First-principles data

compound, system, functional, d(C–O) at the transition state for the bond being cleaved [Å], "transition-state imaginary-mode wavenumber with immobile slab atoms, sign dropped [cm^-1]", net Bader charge on the adsorbate in the activated complex [e], "ZPE correction to E_a,fwd [eV]"
bond scission in CH3OH* to give CH3* and OH* on Mo(321) with a pre-existing C6H6 adlayer of density 1.2 nm⁻², supercell area of 1.67 nm², rev-vdW-DF2, 1.99, 501, -0.36, -0.13
"elementary step CO2* → CO* + O* on the Si-terminated ZrSi2(021) surface, axes c < a < b", -, rev-vdW-DF2, 1.77, 313, -1.97, -0.06
"surface reaction HCOOH* → HCO* + OH* on the (10-15) facet of Ru precovered with 1.2 1,3-CHD nm⁻²", "1.69 nm² cell, chd: 1,3-cyclohexadiene", rev-vdW-DF2, 2.04, 204, -0.74, -0.07
reaction CO* → C* + O* on Si-terminated Mo3Si(110) precovered with 3.0 CO per nm², supercell area of 1.35 nm², rev-vdW-DF2, 1.86, 409, -2.21, -0.07